First-principles data

## HfFe2Al (P4/mmm), P4/mmm chemical order, 67% hetero-pairs
PET-OMat-S (machine-learned potential) results
energy relative to the ordered Fm-3m structure: 17.16 meV/atom

## PtGeO (Pca21)
mBJ results
electron effective mass: 0.32 m_e

## In2SnS (Cm)
DFT (r2SCAN) results
mean density of states in a window of roughly ±0.4 eV centred on EF: 0.307 states/eV per atom
energy relative to the ordered I-42d structure: 101.4 meV/atom

## MoW6 (C2/m), 12 GPa
DFT (r2SCAN) results
volume: 15 Å3/atom

## C12H6S6 (C2/c), with the lattice vectors of C12H6Se6
r²SCAN+D3(BJ)-ATM+SOC results
electron effective mass: 2.29 m_e

## LiZr4In (Cmmm)
r²SCAN+SOC results
enthalpy of formation: -0.1 eV per atom

## lanthanum oxyorthosilicate (La2SiO5) (C2/c), ε_biax = +3% in the (001) plane
DFT-PBEsol results
remark: without LO-TO splitting
ω_max(Γ): 895 cm^-1

## FePt4PdAs (P4/mmm)
DFT (r2SCAN) results
enthalpy of formation: -0.3 eV per atom

## As2SO2 (P1)
G0W0+BSE results
exciton binding energy (lowest direct state): 0.682 eV
lowest optically allowed excitonic transition energy: 4.166 eV
BSE refractive index at 589 nm: 2.215

## ZnCd5S2Te4 (P3m1)
hybrid DFT (HSE06) results
electron effective mass: 0.13 m_e

## Sn2Ge2SeTe3 (Pm), +1.6% uniaxial strain along [010]
r²SCAN0 results
calculated direct band gap: 1.535 eV

## SmNi3B2 (P6/mmm)
PBEsol+DMFT results
maximum long-time d-shell magnetic moment in the paramagnetic phase: 0.076 μ_B
largest instantaneous d-shell moment m_inst: 1.053 μ_B
ratio of the quasiparticle effective mass to the band mass: 1.164

## PbZn2O3 (Immm), at 10 GPa
hybrid DFT (HSE06) results
volume: 12 Å3/atom

## TiZnAl (P63/mmc), +2% uniaxial strain along [1-100]
DFT (r2SCAN) results
cell parameter a: 4.311 Å
c lattice constant: 5.839 Å
mass per unit volume: 5.018 g/cc
average nearest-neighbor distance: 2.595 Å
minimum distance from Zn to its nearest neighbors: 2.466 Å
longest Zn bond length in the first coordination shell: 2.490 Å

## AgAlSiTe4 (I-4), under uniaxial strain of +2.4% in the [001] direction
DFT-PBEsol results
hole eff. mass (directional harmonic avg.): 0.245 m_e
E_strain: 1.676 meV/atom
uniaxial normal stress (compression negative): 0.788 GPa

## silicon phosphide (SiP) (C2/m)
SevenNet-0 (machine-learned potential) results
remark: doubtful: it includes the strain energy of another functional's geometry
enthalpy of formation: -0.2 eV per atom
measured: SiP (Cmc21): formation enthalpy -61.9 kJ/mol, or -0.321 eV/atom (298 K)

## Pb3AsClBr2 (P4/mmm)
DFT (r2SCAN) results
enthalpy of formation: -0.8 eV per atom

## Ti2Pb (Cmcm)
MGGAC results
mean density of states in a window of roughly ±0.2 eV centred on EF: 1.133 states/eV per atom

## BaBi2N2 (I4/mmm)
PET-MAD-S 1.6 (machine-learned potential) results
second-order elastic constant C11: 85.98 GPa
second-order elastic constant C12: 93.71 GPa
second-order elastic constant C13: 21.44 GPa
second-order elastic constant C33: 86.49 GPa
second-order elastic constant C44: -7.89 GPa

## indium antimonide (InSb) (Pmna), under uniaxial strain of -1.5% in the [001] direction
DFT (r2SCAN) results
mean density of states in a window of roughly ±0.4 eV centred on EF: 0.497 states/eV per atom
uniaxial normal stress (compression negative): -0.970 GPa

## Cu4FeSi2S7 (C2)
TASK results
remark: not the ground state; doubtful
hole eff. mass (directional harmonic avg.): 3.897 m_e

## cubic potassium zinc fluoride, +2.4% equibiaxial strain in (110), other strain components zero
HSE06@PBE results
calculated direct band gap: 7.386 eV

## germanium diselenide (GeSe2) (P41212)
SCAN results
calculated band gap: 1.4 eV
measured: GeSe2 (amorphous, glass): optical gap 2.24 eV (approximate)

## CaSc2Zn6 (P6/mmm)
DFT-PBEsol results
enthalpy of formation: -0.3 eV per atom